formula, symmetry, system, functional, remark, result
WTa10(001) slab, "C2/m, No. 12", 12.3 Å thick, HSE03, doubtful: it includes the strain energy of another functional's geometry, surface energy σ 3.0 J m⁻²
RuTaTi4, "C2/m, No. 12", "Hf on the Ti site (next to 1 Ru), 1 in every 24 substituted", r2SCAN, -, cell length a 9.543 angstrom; unit-cell edge length b 4.520 angstrom; c-axis length 5.551 angstrom; average distance from the dopant site to its nearest neighbor 2.602 angstrom; relative change in volume per atom 0.839 %
Ge8S3Se3Te2, "Cm, No. 8", "atomically thin sheet, 2 layers thick", r2SCAN+rVV10, -, average nearest-neighbor distance 2.515 angstrom; thickness between the outermost atoms 19.27 angstrom; average spacing between adjacent layers 11.04 angstrom
Ge7Si3, Cm, "P substituting for Si (site 1 of 3), 1 in 9", BEEF-vdW, -, calculated largest E_g near the Fermi energy 0.455 eV; calculated occupied-unoccupied gap 0.000 eV
Mn3Cr2V, "P4/mmm, No. 123", -, PBEsol, -, density of states N(E) averaged over approximately E_F ± 0.4 eV 1.345 states/eV per atom
Mg2Sc2Cu, I4/mmm, "neutral Mg vacancy, 25-atom cell, from the pure elements", PBEsol, -, E_form 1.3 eV
W2B3, "Imm2, No. 44", -, PET-OMAD-S (machine-learned potential), -, lowest zone-centre optic mode frequency (negative when imaginary) 142.2 cm^-1
TaLaBa2O6, "R-3, No. 148", "Mg on the Ba site, 1 in every 6 substituted", r2SCAN+rVV10, -, ΔE_sub 2.3 eV